Simulation summary

Task: estimate the LDA result for Co3 Fe1 Ge1 (Cmcm, No. 63) (remark: doubtful: it includes the strain energy of another functional's geometry).
Answer: formation energy from the elements -0.10 eV atom⁻¹

Q: What does PET-MAD-S 1.6 (machine-learned potential) give for a nanosheet of Mo3 Nb2 S7 Se3 (Cm, No. 8) (1 layer) (remark: doubtful: it includes the strain energy of another functional's geometry)?
A: The formation energy from the elements is -1.01 eV atom⁻¹.